Calculated properties

- the reaction Al(CH2CHCH2)I2* → Al(CH2CHCH2)I* + I* on Al/Ni-terminated NiAl(110): rev-vdW-DF2 (remark: this method puts whole depositions too far uphill; a bond is so stretched that an adsorbate may be little more than its pieces) reaction energy (each species adsorbed separately) -0.08 eV
- amorphous In2O3 (a-In2O3), O atom (of a hydroxyl; neighbours In at 2.17 Å (which has 6 O), In at 2.35 Å (6 O); H at 0.995 Å; 0.99 Å from the defect) at interstitial H (charge +1; as a hydroxyl; nearest metals In at 2.4 Å, In at 2.4 Å, In at 2.8 Å, In at 2.9 Å and In at 3.3 Å): r²SCAN with half a core hole (remark: such values missed their lab check; a learned potential made the glass) shift of the onset of the O K-edge absorption (relative to the same atom without the defect) 1.72 eV, shift of the centroid of the O K-edge absorption (relative to the same atom without the defect) 2.04 eV
- clean AlN(0001)-(2×2) surface with Al adatoms, reaction AlCH3(g) → AlCH3* (adsorption of a growth species), 1.00 nm² surface cell: HSE06-D3(BJ)//r²SCAN+rVV10 (remark: not checked against measurements) adsorption energy (negative if bound) -3.21 eV
- reaction Rh(MeCp)* + O* → Rh(cyclo[C(CH2)CHCHCHCH])* + OH* on Rh(111): harmonic transition-state theory on rev-vdW-DF2 (remark: this method missed its lab check on barriers; the barrier may be too low, as DFT didn't follow the whole path) log10 of the forward rate constant in s⁻¹ (200 °C, per site at unit coverages) 2.1, log10 of the forward rate constant in s⁻¹ (300 °C, per site at unit coverages) 3.8, log10 of the forward rate constant in s⁻¹ (400 °C, per site at unit coverages) 5.1, log10 of the backward rate constant in s⁻¹ (300 °C, per site at unit coverages) 4.8
- α-cristobalite SiO2(101) surface with 4.9 single silanol groups per nm², B atom (in BCl3HHfO2; bonded to 2 O, and to O of the surface) of the adsorbed product of the step B-O-H* + HfCl4 → B-O-HfCl3* + HCl (earlier: BCl3 binds at O-H and loses Cl as HCl, then H2O replaces the grafted group's Cl with OH, releasing HCl (twice)), surface coverage 0.61 nm⁻²: r²SCAN ΔSCF on r²SCAN+rVV10 geometries (remark: its lab check passed, but had no case like this; the product may have lower forms) core-level B 1s binding energy (from the vacuum level of the adsorbate-free surface, calibrated to one measured line) 198.86 eV
- reaction SiHCH3* → SiCH3* + H* on Si-terminated ZrSi2(021) (axes c < a < b): r²SCAN+rVV10//rev-vdW-DF2 (remark: the same calculation in rev-vdW-DF2 missed its lab check) activation barrier from the adsorbed reactant 0.29 eV
- 4H-SiC, substitutional Ir on the Si site, Si_h site, net magnetic moment 2 μB when the charge is -1 and 3 μB when it is -2: HISS (remark: such values missed their lab check) emission width at 0 K (hole capture at charge -2) 0.37 eV
- bare Si(100), with buckled dimers (p(2×2)), Mo atom (in C5MoO5; bonded to 5 C, and to Si of the surface) of reacted Mo(CO)6 (split into C5MoO5 (on Si) and CO (on Si)), coverage 0.85 per nm²: HSE06 ΔSCF on r²SCAN+rVV10 geometries (remark: not checked against measurements; other products may be lower; less sure for a transition metal in a compound) core-level Mo 3d5/2 binding-energy shift (relative to Mo bonded to 6 C in gaseous hexacarbonylmolybdenum) -1.39 eV
- TiO2 in the rutile structure with Ge occupying 1 of the Ti sites in 16 formula units, stress-free, space group Fmmm, the ideal rutile cell's axes a ≤ b, single domain at 0 K and fixed strain: LDA (remark: the same calculation in r2SCAN+rVV10 missed its lab check; undoped rutile TiO2 comes out much too soft) permittivity between fields of ±1 MV/cm (along c) 201, polarization induced by 1 MV/cm (along c) 17.68 μC/cm², energy density stored at 1 MV/cm (along c) 8.21 J/cm³
- gas-phase ion-pair dissociation e⁻ + SiH2FCl → SiH2F⁺ + Cl⁻ + e⁻: r²SCAN-D4//ωB97X-D3(BJ) (remark: not checked against measurements) thermochemical threshold energy at 0 K 9.48 eV
- bare RuAl (110) substrate, F atom (bonded to B, and to Al of the surface) of intact adsorbed BF3, surface coverage 1.00 nm⁻²: r²SCAN+rVV10 bond length F-B 1.44 Å, bond length F-Al (to the surface) 2.10 Å, height above the adsorbate-free surface's top heavy atom 2.1 Å
- bare β-Si3N4(0001), reaction ZnEt2 → ZnEt* + Et* (dissociative adsorption), 1.50 nm² supercell: r²SCAN+rVV10 length of the new Zn-N bond in the product 1.88 Å, length of the new C-Si bond in the product 1.86 Å
- amorphous Al2O3 with 7.2 OH per nm², reaction C4H11O3Si* + H* → Si(nBu)(OH)3 at a full inhibitor layer of butyltrihydroxysilane (bound by Si(nBu)(OH)3 + OH* → SiC4H11O3* + H2O; 3.6 per nm²), 1.11 nm² cell: transition-state theory on r²SCAN+rVV10 (remark: this method missed its lab check on layers' densities and losses; one patch of a glass that a learned potential made; the slab has a lower form; with estimated vibrations) log10 of the rate constant of desorption of the gaseous product in s⁻¹ (250 °C) 1.3
- clean Ru(0001) surface, RuO4 adsorbed on a full inhibitor layer of acetic acid (bound by AcOH → C2H3O2* + ½ H2; 7.6 per nm²), 1.57 nm² supercell: r²SCAN+rVV10 (remark: not checked against measurements; the adsorbed precursor is ionized, so this holds only at about one per cell) molecular adsorption energy (negative if bound) -1.15 eV
- Ge(100)-(2×1)-H phase with all dimers doubly occupied as H–Ge–Ge–H, band of the antisymmetric C-H stretch of CH3 bonded to N (the higher in wavenumber of 2 such; 3 modes per cell) at the reacting site after the step Ge-H* + Hf(NMe2)4 → Ge-Hf(NMe2)3* + HNMe2, cell area 1.3 nm²: rev-vdW-DF2 (remark: not checked against measurements; the product may have lower forms) infrared intensity (per cell, field normal to the surface) 4.8 km/mol
- amorphous InGaZnO4 surface at a coverage of 6.9 OH per nm², N atom (bonded to 2 C and Ta; one of 2 alike) of intact adsorbed Ta(NMe2)5, surface coverage 0.86 nm⁻²: r²SCAN ΔSCF on r²SCAN+rVV10 geometries (remark: its lab check passed, but had no case like this; one small patch, and a learned potential made the glass; the surface is metastable, as it has a lower form; at best metastable, as a reacted form is lower) core-level N 1s binding energy (from the vacuum level of the adsorbate-free surface, calibrated to one measured line) 402.10 eV
- bare TiN (100) substrate, C atom (bonded to H, 2 C and Co; one of 2 alike) of intact adsorbed CoCp(CO)2, surface coverage 0.86 nm⁻²: r²SCAN on r²SCAN+rVV10 geometries (remark: partly dissociated, with a bond stretched by over 18%) Bader charge of C (ground state) -0.05 e, Bader charge of C (with the core hole, counting its charge) -1.20 e, adsorbate's gain of Bader electrons with the core hole (which overstates the charge transfer) 0.70
- graphite(0001), one impact of a neutral 14 eV Ar atom, incident at 45° from the normal, on a line that passes 1.90 Å from C at the top and 1.47 Å from C at the top, slab at 0 K, depths below the host's highest atom, negative above it: r²SCAN molecular dynamics (remark: one trajectory, not a mean) depth of the projectile (at 1.3 fs) -3.38 Å, depth of the projectile (at 9.2 fs) -2.92 Å, depth of the projectile (at 17.2 fs) -2.47 Å, depth of the projectile (at 25.5 fs) -2.04 Å, depth of the projectile (at 34.8 fs) -1.71 Å, depth of the projectile (at 39.1 fs) -1.63 Å
- gas-phase fragmentation of BClBr⁺ to Br⁺ and neutral BCl: ωB97M-V//ωB97X-D3(BJ) (remark: not checked against measurements) dissociation energy at 0 K 7.13 eV
- [Ca(HO2)(OH)(H2O)5] in aqueous solution, distorted pentagonal bipyramidal, singlet, ligand bound by 1 OH, protonated at coordinated O; ligand, in any protonation state: peroxide: ωB97M-V/SMD//B3LYP-D4 with no outer waters intrinsic atomic orbital charge on Ca 1.76 e, intrinsic atomic orbital charge on the HO2 ligand -0.73 e, mean intrinsic atomic orbital charge per water ligand -0.02 e, intrinsic atomic orbital charge on the hydroxide ligand -0.94 e, intrinsic atomic orbital charge on the most positive H 0.425 e
- GaN, substitutional Ge on the Ga site, charge state +1, free-carrier scattering neglected, defect concentration 1 × 10²⁰ cm⁻³, directionally averaged: r²SCAN + T-matrix and Boltzmann transport (remark: this method missed its lab check on dopants that give free carriers; the defect's scattering is probably a little low) lattice thermal conductivity at 300 K (free paths limited by boundaries to 20 nm) 20.1 W/(m K), lattice thermal conductivity at 300 K (free paths limited by boundaries to 100 nm) 55.6 W/(m K), lattice thermal conductivity at 300 K (free paths limited by boundaries to 1000 nm) 127 W/(m K)
- a-InGaZnO (In:Ga:Zn = 2:1:1), O atom (bonded to 2 In, 1 Ga and 1 Zn; 3.92 Å from the defect) at interstitial H (charge -1; as a hydroxyl; nearest metals Ga at 2.4 Å, Zn at 2.5 Å, In at 2.6 Å, Zn at 2.7 Å and Ga at 3.1 Å): LAK on r²SCAN geometries (remark: such values missed their lab check; a learned potential made the glass; metals trap two of the electrons, and in HSE06 such forms are almost never as stable as charge +1; includes a lasting rearrangement of the glass) quadrupole coupling C_Q of ¹⁷O 3.44 MHz
- pristine monoclinic HfO2(001), surface Hf atom (bonded to 4 O, and to 2 O of the adsorbate; 0.8 Å below the adsorbate-free surface's top heavy atom) beside reacted acetylacetone (enol) (split into C5H7O2 (on Hf) and H (on O)), surface coverage 0.95 nm⁻²: HSE06 ΔSCF on r²SCAN+rVV10 geometries (remark: its lab check passed, but had no case like this; the surface is metastable, as it has a lower form; other products may be lower; less sure for a transition metal in a compound) core-level Hf 4f7/2 binding-energy shift (relative to the substrate's own line) 0.00 eV
- the reaction MoO2Br2* + SiCl3* → MoO2Br* + SiBrCl3* on Si-terminated tetragonal MoSi2(112): optB88-vdW//rev-vdW-DF2 (remark: this method puts whole depositions too far uphill; the surface itself rearranges) reaction energy (each species adsorbed separately) 0.53 eV
- gas-phase dissociative ionization e⁻ + BH2(NMe2) → BH(NMe2)⁺ + H + 2 e⁻: PBE0-D3(BJ)//ωB97X-D3(BJ) (remark: not checked against measurements) thermochemical threshold energy at 0 K 10.83 eV
- one yttrium atom on a suspended hexagonal BN single layer with one boron monovacancy, at the relaxed adatom position: r²SCAN+rVV10 (remark: this method missed its lab check) distance from the sheet's mid-plane 1.59 Å
- GaAs, vacancy-B pair (V_Ga–B_Ga), charge -3, Cs symmetry, local vibrational mode: the 2nd highest of 3: RPBE at r²SCAN's lattice harmonic wavenumber (64-site cell, one k-point) 492 cm-1
- gaseous RuCl2(OH), name: dichloro(hydroxo)ruthenium: B2GP-PLYP-D3(BJ)//ωB97X-D3(BJ) (remark: not checked against measurements; a ground state's spin is unsure) vertical ionization energy 9.32 eV, adiabatic ionization energy 8.91 eV, vertical electron affinity 2.49 eV, adiabatic electron affinity 2.99 eV
- P–O bond cleavage by H2O in the PSG cluster model PO(OH)2-OSi(OH)3 in aqueous solution, associative mechanism, in pure water, 3 extra water molecules treated explicitly: PBE0-D3(BJ)/SMD//B3LYP-D4 (remark: this method missed its lab check; in ωB97M-V/SMD it lies below a neighboring minimum, so is no barrier from that side) Gibbs energy of the second transition state relative to the separated reactants (H transfer, 25 °C) 86.7 kJ/mol
- rutile TiO2 in P42/mnm, Ga on Ti's site, charge 0, spin 1/2, about C1 symmetry, nucleus: Ti with 6 O at 1.84 to 2.14 Å, 2.14 Å from the atom with the most spin: PBEsol on HSE06 geometries isotropic ⁴⁷Ti hyperfine coupling a 1.77 MHz, axial ⁴⁷Ti hyperfine coupling b (A∥ = a + 2b) -0.16 MHz, quadrupole coupling eQVzz/h of ⁴⁷Ti -8.98 MHz, net spin on the atom (in its Voronoi cell) -0.019 electrons
- cyclo[CCHCHCHCHCH]* + O* → cyclo[CCHCHCCHCH]* + OH* on W(110): optB88-vdW//rev-vdW-DF2 (remark: not checked against measurements) reaction energy (each species adsorbed separately) 1.30 eV
- N dangling bond (backed by two Si) near the interface of SiO2 on Si3N4 (model 2), 0.9 angstroms inside the Si3N4 (amorphous) from interface 2: r2SCAN (remark: one site in one model; shallow levels aren't counted) stable charge with the Fermi level at the VBM of amorphous Si3N4 0.00 e, stable charge with the Fermi level at the CBM of amorphous Si3N4 -1 e